Calculations on CrGaO3 [#15] with r2SCAN+U yield a root-mean-square displacement of gallium atoms along a at 298 K of 0.062 Å, a b-axis RMS displacement of Ga at 298 K of 0.064 Å, a u_rms,∥c(Ga, 298 K) of 0.061 Å, a root-mean-square displacement of chromium atoms along a at 298 K of 0.059 Å, a b-axis RMS displacement of Cr at 298 K of 0.055 Å and a u_rms,∥c(Cr, 298 K) of 0.053 Å. With r2SCAN, we obtain for BaCuF4 [Cmc21] a root-mean-square displacement of barium atoms along a at 298 K of 0.092 Å, a b-axis RMS displacement of Ba at 298 K of 0.106 Å, a u_rms,∥c(Ba, 298 K) of 0.105 Å, a root-mean-square displacement of copper atoms along a at 298 K of 0.102 Å, a b-axis RMS displacement of Cu at 298 K of 0.087 Å and a u_rms,∥c(Cu, 298 K) of 0.084 Å. With r2SCAN, we obtain for AlCa3P3 [#62] a root-mean-square displacement of calcium atoms along a at 298 K of 0.100 Å, a b-axis RMS displacement of Ca at 298 K of 0.094 Å, a u_rms,∥c(Ca, 298 K) of 0.100 Å, a root-mean-square displacement of aluminum atoms along a at 298 K of 0.089 Å, a b-axis RMS displacement of Al at 298 K of 0.084 Å and a u_rms,∥c(Al, 298 K) of 0.086 Å. With r2SCAN, we obtain for AgO6ScSi2 [#15] a root-mean-square displacement of silicon atoms along a at 298 K of 0.064 Å, a b-axis RMS displacement of Si at 298 K of 0.074 Å, a u_rms,∥c(Si, 298 K) of 0.064 Å, a root-mean-square displacement of oxygen atoms along a at 298 K of 0.083 Å, a b-axis RMS displacement of O at 298 K of 0.094 Å and a u_rms,∥c(O, 298 K) of 0.087 Å. With r2SCAN+U, we obtain for K4MnMo4O15 [#147] a u_rms,∥c(K, 298 K) of 0.166 Å, a square root of the mean-square displacement (MSD) of K along an axis normal to c at 298 K of 0.135 Å, a u_rms,∥c(Mn, 298 K) of 0.102 Å, a square root of the mean-square displacement (MSD) of Mn along an axis normal to c at 298 K of 0.098 Å, a u_rms,∥c(Mo, 298 K) of 0.098 Å and a square root of the mean-square displacement (MSD) of Mo along an axis normal to c at 298 K of 0.094 Å. Calculations on AsCaRb [#129] with r2SCAN+rVV10 yield a u_rms,∥c(Rb, 298 K) of 0.147 Å, a square root of the mean-square displacement (MSD) of Rb along an axis normal to c at 298 K of 0.202 Å, a u_rms,∥c(Ca, 298 K) of 0.137 Å, a square root of the mean-square displacement (MSD) of Ca along an axis normal to c at 298 K of 0.105 Å, a u_rms,∥c(As, 298 K) of 0.125 Å and a square root of the mean-square displacement (MSD) of As along an axis normal to c at 298 K of 0.114 Å. With r2SCAN+rVV10, we obtain for As2K2LiTi [#72] a root-mean-square displacement of potassium atoms along a at 298 K of 0.137 Å, a b-axis RMS displacement of K at 298 K of 0.133 Å, a u_rms,∥c(K, 298 K) of 0.137 Å, a root-mean-square displacement of lithium atoms along a at 298 K of 0.128 Å, a b-axis RMS displacement of Li at 298 K of 0.142 Å and a u_rms,∥c(Li, 298 K) of 0.139 Å. With r2SCAN+rVV10, we obtain for Sr5SnSe6 [C2/m] a root-mean-square displacement of strontium atoms along a at 298 K of 0.100 Å, a b-axis RMS displacement of Sr at 298 K of 0.100 Å, a u_rms,∥c(Sr, 298 K) of 0.100 Å, a root-mean-square displacement of tin atoms along a at 298 K of 0.125 Å, a b-axis RMS displacement of Sn at 298 K of 0.126 Å and a u_rms,∥c(Sn, 298 K) of 0.126 Å. With r2SCAN+rVV10, we obtain for H4O6P2Sr [#2] a root-mean-square displacement of phosphorus atoms along a at 298 K of 0.102 Å, a b-axis RMS displacement of P at 298 K of 0.095 Å, a u_rms,∥c(P, 298 K) of 0.116 Å, a root-mean-square displacement of oxygen atoms along a at 298 K of 0.121 Å, a b-axis RMS displacement of O at 298 K of 0.119 Å and a u_rms,∥c(O, 298 K) of 0.156 Å. Calculations on kyanite (Al2SiO5) [P-1] with r2SCAN yield a root-mean-square displacement of aluminum atoms along a at 298 K of 0.056 Å, a b-axis RMS displacement of Al at 298 K of 0.058 Å, a u_rms,∥c(Al, 298 K) of 0.056 Å, a root-mean-square displacement of silicon atoms along a at 298 K of 0.050 Å, a b-axis RMS displacement of Si at 298 K of 0.051 Å and a u_rms,∥c(Si, 298 K) of 0.048 Å. With r2SCAN, we obtain for mu-Co7Mo6 a u_rms,∥c(Mo, 298 K) of 0.069 Å, a square root of the mean-square displacement (MSD) of Mo along an axis normal to c at 298 K of 0.069 Å, a u_rms,∥c(Co, 298 K) of 0.070 Å and a square root of the mean-square displacement (MSD) of Co along an axis normal to c at 298 K of 0.064 Å. Calculations on aluminium selenide [#156] with r2SCAN+rVV10 yield a u_rms,∥c(Al, 298 K) of 0.118 Å, a square root of the mean-square displacement (MSD) of Al along an axis normal to c at 298 K of 0.097 Å, a u_rms,∥c(Se, 298 K) of 0.105 Å and a square root of the mean-square displacement (MSD) of Se along an axis normal to c at 298 K of 0.093 Å. Calculations on NaInW2O8 [P2/c] with r2SCAN yield a root-mean-square displacement of tungsten atoms along a at 298 K of 0.073 Å, a b-axis RMS displacement of W at 298 K of 0.068 Å, a u_rms,∥c(W, 298 K) of 0.062 Å, a root-mean-square displacement of oxygen atoms along a at 298 K of 0.089 Å, a b-axis RMS displacement of O at 298 K of 0.090 Å and a u_rms,∥c(O, 298 K) of 0.087 Å. With r2SCAN, we obtain for BaAlGe [P-6m2] a u_rms,∥c(Ba, 298 K) of 0.103 Å, a square root of the mean-square displacement (MSD) of Ba along an axis normal to c at 298 K of 0.101 Å, a u_rms,∥c(Al, 298 K) of 0.265 Å, a square root of the mean-square displacement (MSD) of Al along an axis normal to c at 298 K of 0.087 Å, a u_rms,∥c(Ge, 298 K) of 0.172 Å and a square root of the mean-square displacement (MSD) of Ge along an axis normal to c at 298 K of 0.084 Å. With r2SCAN, we obtain for S2TeZn3 [#9] a root-mean-square displacement of sulfur atoms along a at 298 K of 0.093 Å, a b-axis RMS displacement of S at 298 K of 0.092 Å and a u_rms,∥c(S, 298 K) of 0.094 Å. Calculations on KMgP [#129] with r2SCAN yield a u_rms,∥c(K, 298 K) of 0.130 Å, a square root of the mean-square displacement (MSD) of K along an axis normal to c at 298 K of 0.141 Å, a u_rms,∥c(Mg, 298 K) of 0.111 Å, a square root of the mean-square displacement (MSD) of Mg along an axis normal to c at 298 K of 0.093 Å, a u_rms,∥c(P, 298 K) of 0.104 Å and a square root of the mean-square displacement (MSD) of P along an axis normal to c at 298 K of 0.092 Å. With r2SCAN+rVV10, we obtain for BiNSr3 [#194] a u_rms,∥c(Sr, 298 K) of 0.130 Å, a square root of the mean-square displacement (MSD) of Sr along an axis normal to c at 298 K of 0.109 Å, a u_rms,∥c(Bi, 298 K) of 0.136 Å, a square root of the mean-square displacement (MSD) of Bi along an axis normal to c at 298 K of 0.106 Å, a u_rms,∥c(N, 298 K) of 0.108 Å and a square root of the mean-square displacement (MSD) of N along an axis normal to c at 298 K of 0.103 Å. With r2SCAN, we obtain for O8RuSr4Ti [#65] a root-mean-square displacement of strontium atoms along a at 298 K of 0.087 Å, a b-axis RMS displacement of Sr at 298 K of 0.068 Å, a u_rms,∥c(Sr, 298 K) of 0.087 Å, a root-mean-square displacement of titanium atoms along a at 298 K of 0.058 Å, a b-axis RMS displacement of Ti at 298 K of 0.074 Å and a u_rms,∥c(Ti, 298 K) of 0.058 Å. Calculations on TiSnS3 [Pnma] with r2SCAN+rVV10 yield a root-mean-square displacement of titanium atoms along a at 298 K of 0.131 Å, a b-axis RMS displacement of Ti at 298 K of 0.121 Å, a u_rms,∥c(Ti, 298 K) of 0.109 Å, a root-mean-square displacement of tin atoms along a at 298 K of 0.144 Å, a b-axis RMS displacement of Sn at 298 K of 0.118 Å and a u_rms,∥c(Sn, 298 K) of 0.204 Å. With r2SCAN+rVV10, we obtain for Mg2Al2Se3S2 [P-3m1] a u_rms,∥c(Mg, 298 K) of 0.114 Å, a square root of the mean-square displacement (MSD) of Mg along an axis normal to c at 298 K of 0.107 Å, a u_rms,∥c(Al, 298 K) of 0.104 Å, a square root of the mean-square displacement (MSD) of Al along an axis normal to c at 298 K of 0.098 Å, a u_rms,∥c(Se, 298 K) of 0.102 Å and a square root of the mean-square displacement (MSD) of Se along an axis normal to c at 298 K of 0.094 Å. With r2SCAN+rVV10, we obtain for Ca2KRbSb2 [#99] a u_rms,∥c(Rb, 298 K) of 0.151 Å, a square root of the mean-square displacement (MSD) of Rb along an axis normal to c at 298 K of 0.194 Å, a u_rms,∥c(K, 298 K) of 0.164 Å, a square root of the mean-square displacement (MSD) of K along an axis normal to c at 298 K of 0.232 Å, a u_rms,∥c(Ca, 298 K) of 0.146 Å and a square root of the mean-square displacement (MSD) of Ca along an axis normal to c at 298 K of 0.115 Å. Calculations on ScAl2CON [R-3m] with r2SCAN yield a u_rms,∥c(O, 298 K) of 0.062 Å, a square root of the mean-square displacement (MSD) of O along an axis normal to c at 298 K of 0.071 Å, a u_rms,∥c(N, 298 K) of 0.064 Å and a square root of the mean-square displacement (MSD) of N along an axis normal to c at 298 K of 0.059 Å. With r2SCAN+U, we obtain for B3CaCrO7 [#67] a root-mean-square displacement of calcium atoms along a at 298 K of 0.093 Å, a b-axis RMS displacement of Ca at 298 K of 0.093 Å, a u_rms,∥c(Ca, 298 K) of 0.090 Å, a root-mean-square displacement of chromium atoms along a at 298 K of 0.056 Å, a b-axis RMS displacement of Cr at 298 K of 0.049 Å and a u_rms,∥c(Cr, 298 K) of 0.047 Å. With r2SCAN, we obtain for Pr2Mn2O3Se2 [I4/mmm] a u_rms,∥c(Se, 298 K) of 0.088 Å and a square root of the mean-square displacement (MSD) of Se along an axis normal to c at 298 K of 0.102 Å. With r2SCAN, we obtain for Ca2ZnHfS5 [Cmc21] a root-mean-square displacement of hafnium atoms along a at 298 K of 0.084 Å, a b-axis RMS displacement of Hf at 298 K of 0.089 Å, a u_rms,∥c(Hf, 298 K) of 0.100 Å, a root-mean-square displacement of sulfur atoms along a at 298 K of 0.088 Å, a b-axis RMS displacement of S at 298 K of 0.094 Å and a u_rms,∥c(S, 298 K) of 0.100 Å. With r2SCAN+rVV10, we obtain for magnesium tetrachloroaluminate [#15] a root-mean-square displacement of chlorine atoms along a at 298 K of 0.168 Å, a b-axis RMS displacement of Cl at 298 K of 0.183 Å and a u_rms,∥c(Cl, 298 K) of 0.149 Å. With r2SCAN+rVV10, we obtain for tungsten sulfoselenide [#164] a u_rms,∥c(W, 298 K) of 0.074 Å, a square root of the mean-square displacement (MSD) of W along an axis normal to c at 298 K of 0.057 Å, a u_rms,∥c(Se, 298 K) of 0.079 Å, a square root of the mean-square displacement (MSD) of Se along an axis normal to c at 298 K of 0.068 Å, a u_rms,∥c(S, 298 K) of 0.079 Å and a square root of the mean-square displacement (MSD) of S along an axis normal to c at 298 K of 0.070 Å. Calculations on CrF6V [#148] with r2SCAN+U yield a u_rms,∥c(Cr, 298 K) of 0.067 Å, a square root of the mean-square displacement (MSD) of Cr along an axis normal to c at 298 K of 0.070 Å, a u_rms,∥c(V, 298 K) of 0.068 Å, a square root of the mean-square displacement (MSD) of V along an axis normal to c at 298 K of 0.070 Å, a u_rms,∥c(F, 298 K) of 0.102 Å and a square root of the mean-square displacement (MSD) of F along an axis normal to c at 298 K of 0.097 Å. Calculations on kotoite-type cadmium orthoborate with r2SCAN yield a root-mean-square displacement of cadmium atoms along a at 298 K of 0.087 Å, a b-axis RMS displacement of Cd at 298 K of 0.083 Å, a u_rms,∥c(Cd, 298 K) of 0.102 Å, a root-mean-square displacement of boron atoms along a at 298 K of 0.073 Å, a b-axis RMS displacement of B at 298 K of 0.081 Å and a u_rms,∥c(B, 298 K) of 0.083 Å. Calculations on barium yttrium oxide [#62] with r2SCAN yield a root-mean-square displacement of barium atoms along a at 298 K of 0.077 Å, a b-axis RMS displacement of Ba at 298 K of 0.077 Å, a u_rms,∥c(Ba, 298 K) of 0.084 Å, a root-mean-square displacement of yttrium atoms along a at 298 K of 0.068 Å, a b-axis RMS displacement of Y at 298 K of 0.063 Å and a u_rms,∥c(Y, 298 K) of 0.066 Å. Calculations on O2SeSr2TeZn2 [#156] with r2SCAN yield a u_rms,∥c(Te, 298 K) of 0.100 Å, a square root of the mean-square displacement (MSD) of Te along an axis normal to c at 298 K of 0.098 Å, a u_rms,∥c(Se, 298 K) of 0.098 Å and a square root of the mean-square displacement (MSD) of Se along an axis normal to c at 298 K of 0.094 Å. Calculations on FeMg2NbO6 [#146] with r2SCAN+U yield a u_rms,∥c(Mg, 298 K) of 0.076 Å, a square root of the mean-square displacement (MSD) of Mg along an axis normal to c at 298 K of 0.071 Å, a u_rms,∥c(Fe, 298 K) of 0.067 Å, a square root of the mean-square displacement (MSD) of Fe along an axis normal to c at 298 K of 0.063 Å, a u_rms,∥c(Nb, 298 K) of 0.057 Å and a square root of the mean-square displacement (MSD) of Nb along an axis normal to c at 298 K of 0.058 Å.